{"formula": "H4O3Sr", "sg": "Pmc2_1", "case": "2D sheet, 2L", "xc": "HSE06@PBE", "ionization potential [eV]": 7.7}
{"formula": "zirconium pentatelluride (ZrTe5)", "sg": "Cmcm", "case": "2D sheet, 2L", "xc": "PBE+D3(BJ)", "ionization potential [eV]": 4.4}
{"formula": "coloradoite (mercury telluride)", "case": "(110)-oriented surface, 6.9 Å thin film", "xc": "DFT (LDA)", "ionization potential [eV]": 5.1, "measured": "HgTe (F-43m): ionisation energy = 5.5 eV (photoelectric threshold)"}
{"formula": "InI", "sg": "Cmcm", "case": "sheet, 1 layer", "xc": "DFT (LDA)", "ionization potential [eV]": 5.1}
{"formula": "CdPb3Te4(11-20) slab", "sg": "R-3m", "case": "4.5 Å thin film", "xc": "DFT-PBEsol", "ionization potential [eV]": 4.9}
{"formula": "InSbTe3", "case": "2D sheet", "xc": "DFT (LDA)", "remark": "doubtful", "ionization potential [eV]": 5.0}
{"formula": "Ga2SSe", "sg": "P-3m1", "case": "2D sheet, 1-layer-thick film", "xc": "PBE+D3(BJ)", "remark": "doubtful", "ionization potential [eV]": 6.2}
{"formula": "tetragonal BaO2", "sg": "I4/mmm", "case": "(110) surface, 13.3 Å film", "xc": "HSE06@PBE", "ionization potential [eV]": 4.5}